Computed values

a-Fe₆₄B₂₆Ta₁₀ by DFT (r2SCAN) (remark: a learned potential made the glass) → density 8.790 g/cm³, mean coordination 11.9, mean bond length 2.479 Å, formation energy -0.0111 eV/atom
melt-quenched amorphous Bi₂O₃-Nb₂O₅-ZrO₂-TeO₂ (molar ratio 8.8:8.8:7.1:75.3) by r2SCAN with HSE06's shift (remark: a learned potential made the glass) → computed Tauc gap 3.64 eV, refractive index at 633 nm 2.192
amorphous Si41B34Li25 oxide by r2SCAN with HSE06's shift (remark: a learned potential made the glass) → computed Tauc gap 7.27 eV, refractive index at 633 nm 1.493
melt-quenched amorphous S₄₈Te₄₇Sb₅ by r2SCAN with HSE06's shift (remark: a learned potential made the glass) → refractive index at 1550 nm 4.075
melt-quenched amorphous Ge₂₀Se₅₀Te₃₀ by r2SCAN with HSE06's shift (remark: a learned potential made the glass) → refractive index at 1550 nm 3.027
melt-quenched amorphous ZnO-MgO-Al₂O₃ (molar ratio 76.2:18:5.8) by r2SCAN with HSE06's shift (remark: a learned potential made the glass) → refractive index at 633 nm 1.929
melt-quenched amorphous La₂O₃-HfO₂-Ta₂O₅ (molar ratio 29.7:55.1:15.2) by DFT (r2SCAN) (remark: a learned potential made the glass) → static dielectric constant 20.6
amorphous Si71Al29 oxynitride with 50% N by DFT (r2SCAN) (remark: a learned potential made the glass) → static dielectric constant 7.14
a-Fe₄₉Co₃₁B₂₀ by DFT (r2SCAN) (remark: a learned potential made the glass) → density 7.710 g/cm³, mean coordination 12.3, mean bond length 2.454 Å, formation energy 0.00833 eV/atom
melt-quenched amorphous SiO₂-Al₂O₃-TiO₂ (molar ratio 63.3:25.4:11.3) by a learned potential → density 2.492 g/cm³, number density 72.15 atoms/nm³, mean coordination of the cations 4.177
melt-quenched amorphous Te₄₁Ge₃₃As₂₆ by DFT (r2SCAN) (remark: a learned potential made the glass) → static dielectric constant 24.7
a-Fe₆₄B₁₇Nb₁₀C₉ by DFT (r2SCAN) (remark: a learned potential made the glass) → density 7.380 g/cm³, mean coordination 11.8, mean bond length 2.489 Å, formation energy 0.0484 eV/atom
melt-quenched amorphous ZnO-WO₃-GeO₂-Ga₂O₃ (molar ratio 53.8:21.5:17.2:7.5) by r2SCAN+rVV10 (remark: a learned potential made the glass) → density 5.584 g/cm³, Young's modulus 63.0 GPa, mean coordination of the cations 4.49, mean bond length 1.904 Å, formation energy -1.87 eV/atom
melt-quenched amorphous SiO₂-Al₂O₃-Y₂O₃ (molar ratio 65.3:27.3:7.4) by DFT (r2SCAN) (remark: a learned potential made the glass) → formation energy -3.081 eV/atom
amorphous Si42Se58 by r2SCAN with HSE06's shift (remark: a learned potential made the glass) → refractive index at 1550 nm 2.234
melt-quenched amorphous Se₃₆S₃₅Sb₂₉ by r2SCAN+rVV10 (remark: a learned potential made the glass) → density 4.323 g/cm³, Young's modulus 18.7 GPa, mean bond length 2.497 Å, formation energy -0.101 eV/atom
a-Co₅₉B₃₀Fe₁₁ by DFT (r2SCAN) (remark: a learned potential made the glass) → density 7.936 g/cm³, mean coordination 12.0, mean bond length 2.360 Å, formation energy -0.0305 eV/atom
melt-quenched amorphous SiO₂-La₂O₃-TiO₂-Al₂O₃ (molar ratio 59.2:12.4:22.5:5.9) by r2SCAN with HSE06's shift (remark: a learned potential made the glass) → computed Tauc gap 4.59 eV, refractive index at 633 nm 1.790
melt-quenched amorphous Se₅₆As₂₄Si₂₀ by r2SCAN+D3 (remark: a learned potential made the glass) → formation energy -0.216 eV/atom
melt-quenched amorphous SiO₂-Al₂O₃-B₂O₃ (molar ratio 64.9:21.6:13.5) by DFT (r2SCAN) (remark: a learned potential made the glass) → static dielectric constant 4.48
amorphous Si52B28K20 oxide by DFT (r2SCAN) (remark: a learned potential made the glass) → static dielectric constant 5.05
melt-quenched amorphous Ta₂O₅-GeO₂ (molar ratio 60:40) by r2SCAN+rVV10 (remark: a learned potential made the glass) → density 6.762 g/cm³, Young's modulus 87.0 GPa, mean coordination of the cations 5.25, mean bond length 1.908 Å, formation energy -2.73 eV/atom
amorphous Sb26Se52S22 by r2SCAN+rVV10 (remark: a learned potential made the glass) → density 4.466 g/cm³, Young's modulus 16.9 GPa, mean bond length 2.507 Å, formation energy -0.0722 eV/atom
melt-quenched amorphous HfO₂-Al₂O₃-Ta₂O₅ (molar ratio 74.2:15.1:10.7) by DFT (r2SCAN) (remark: a learned potential made the glass) → static dielectric constant 17.8
a-Fe₆₀Co₂₀B₁₅Ta₅ by DFT (r2SCAN) (remark: a learned potential made the glass) → density 8.408 g/cm³, mean coordination 12.4, mean bond length 2.515 Å, formation energy 0.0375 eV/atom
amorphous Si51B49 oxynitride with 46% N by DFT (r2SCAN) (remark: a learned potential made the glass) → static dielectric constant 4.91
melt-quenched amorphous ZnO-GeO₂-WO₃-In₂O₃ (molar ratio 55.7:20.6:20.6:3.1) by r2SCAN with HSE06's shift (remark: a learned potential made the glass) → computed Tauc gap 3.95 eV, refractive index at 633 nm 1.924
melt-quenched amorphous Si₀.₇Y₀.₃O₀.₇₄N₀.₇₄ by DFT (r2SCAN) (remark: a learned potential made the glass) → static dielectric constant 10.7
a-Co₂₀Fe₇₀Zr₁₀ by DFT (r2SCAN) (remark: a learned potential made the glass) → density 7.751 g/cm³, mean coordination 12.7, mean bond length 2.644 Å, formation energy 0.0419 eV/atom
melt-quenched amorphous Si₀.₈₉Al₀.₁₁O₁.₀₈N₀.₅₈ by r2SCAN with HSE06's shift (remark: a learned potential made the glass) → computed Tauc gap 5.68 eV, refractive index at 633 nm 1.687
melt-quenched amorphous B₂O₃-ZnO-Al₂O₃ (molar ratio 37.8:42.5:19.7) by DFT (r2SCAN) (remark: a learned potential made the glass) → static dielectric constant 6.82
melt-quenched amorphous Ga₂O₃-SiO₂-GeO₂ (molar ratio 33.3:40:26.7) by r2SCAN+rVV10 (remark: a learned potential made the glass) → density 3.875 g/cm³, Young's modulus 73.2 GPa, mean coordination of the cations 4.25, mean bond length 1.785 Å, formation energy -2.21 eV/atom